With DFT-PBEsol, we obtain for a (001) film of Ni4Au2Sn7 (about 8 Å thick (on the ordered crystal's own axes), with Pb for the outermost Sn) a work function φ of 4.47 eV.
Calculations on the (001) facet of Zr₆NO₂ in Pnnm, orthorhombic (film thickness 14.6 Å) with hybrid DFT (HSE06) yield a work function φ of 2.83 eV.
Calculations on the (100) facet of Pd₂Co in C2/m, monoclinic (film thickness 14.5 Å) with DFT (r2SCAN) yield a work function φ of 4.61 eV.
With hybrid DFT (HSE06), we obtain for the (11-20) surface of BaAuGe in P-6m2 (8.9 Å film) a work function φ of 3.11 eV.
With DFT-PBEsol, we obtain for the (010) surface of Sc7Ge2Te2 in Imm2 (20.6 Å film) a work function φ of 3.81 eV.
With DFT (r2SCAN), we obtain for the (101) surface of BaSc2As2 in I4/mmm (12.5 Å film) a work function φ of 3.07 eV.
With DFT (r2SCAN), we obtain for the (100) facet of ZnPt₂LaSi in P4/nmm, tetragonal (film thickness 4.2 Å) a work function φ of 3.60 eV.
Calculations on the (110) facet of SnAuYCa in F4̄3m, cubic (film thickness 10.3 Å) with DFT-PBEsol yield a work function φ of 3.41 eV.
With HSEsol, we obtain for the (110) surface of MgScCu2 in Fm-3m (4.5 Å film) a work function φ of 3.52 eV.
With rev-vdW-DF2, we obtain for the (0001) facet of Al₄Ni₂Co in R3̄m, rhombohedral (film thickness 19.4 Å) a work function φ of 4.38 eV.
With DFT (r2SCAN), we obtain for the (110) surface of Ti5Pd in P4/mmm (8.2 Å film) a work function φ of 3.85 eV.
Calculations on a (110) film of CaScZnGa (about 7 Å thick, with La for the outermost Ca) with DFT (LDA) yield a work function φ of 3.53 eV.
With DFT-PBEsol, we obtain for the (001) facet of PtRh₅Cr₆ in Immm, orthorhombic (film thickness 5.6 Å) (remark: doubtful) a work function φ of 4.87 eV.
Calculations on the (0001) facet of Ni₃Ge₂ in R3̄m, rhombohedral (film thickness 6.1 Å) with hybrid DFT (HSE06) yield a work function φ of 4.70 eV.
Calculations on the (110) facet of Pd₈Si₂S in C2/m, monoclinic (film thickness 7.6 Å) with DFT (r2SCAN) (remark: doubtful: the cells may differ in a second way, such as a distortion that only some of them made, so their differences needn't come from the stated change) yield a work function φ of 4.90 eV.
With DFT-PBEsol, we obtain for the (010) facet of Pd₂YbSi in Pnma, orthorhombic (film thickness 6.9 Å) a work function φ of 4.07 eV.
Calculations on the (101) facet of Pd₂Nb₃ in I4/mmm, tetragonal (film thickness 5.5 Å) with optB88-vdW yield a work function φ of 4.51 eV.
With DFT-PBEsol, we obtain for the (010) surface of VCr5 in Cmmm (18.0 Å film) a work function φ of 4.88 eV.
Calculations on the (101) surface of Ca2Ag in I4/mcm (12.2 Å film) with OFR2 yield a work function φ of 2.84 eV.
Calculations on the (001) facet of SnRuLa in C2/m, monoclinic (film thickness 14.9 Å) with DFT-PBEsol yield a work function φ of 2.91 eV.
With MS0, we obtain for the (101̄0) facet of Al₃IrNb₂ in P6₃/mmc, hexagonal (film thickness 8.9 Å) a work function φ of 3.90 eV.
With DFT-PBEsol, we obtain for the (110) facet of RhYGe in Pnma, orthorhombic (film thickness 5.4 Å) a work function φ of 3.59 eV.
Calculations on the (100) facet of MoV₂O₆ in P4₂/mnm, tetragonal (film thickness 9.3 Å) with v2-sregTM (remark: doubtful) yield a work function φ of 5.71 eV.
With DFT-PBEsol, we obtain for the (112̄0) facet of Hf₃N in P6₃22, hexagonal (film thickness 5.5 Å) a work function φ of 3.45 eV.
With DFT (r2SCAN), we obtain for the (100) facet of Al₂Ga₂Eu in I4/mmm, tetragonal (film thickness 6.3 Å) a work function φ of 4.08 eV.
With DFT (r2SCAN), we obtain for the (101) facet of ZnRu₄Ti₅ in P4/mmm, tetragonal (film thickness 9.0 Å) a work function φ of 3.66 eV.
With DFT (r2SCAN), we obtain for the (112̄0) facet of AgAu in P6̄m2, hexagonal (film thickness 8.6 Å) a work function φ of 4.54 eV.
With hybrid DFT (HSE06), we obtain for a thin (110)-oriented layer of InCuRhZr (about 9 Å thick, with cobalt in place of the outermost copper) a work function φ of 4.01 eV.
Calculations on the (111) facet of Pt₃Yb in Pm3̄m, cubic (film thickness 9.3 Å) with hybrid DFT (HSE06) yield a work function φ of 4.15 eV.
Calculations on the (110) facet of InFe₂Nb in Fm3̄m, cubic (film thickness 6.4 Å) with HISS (remark: doubtful: this k-mesh is coarse for a metal) yield a work function φ of 4.75 eV.
With DFT (LDA), we obtain for the (001) surface of Ti2Nb in I4/mmm (13.1 Å film) a work function φ of 3.57 eV.
Calculations on the (101) surface of YB2C2 in I4/mcm (6.4 Å film) with DFT (r2SCAN) yield a work function φ of 3.02 eV.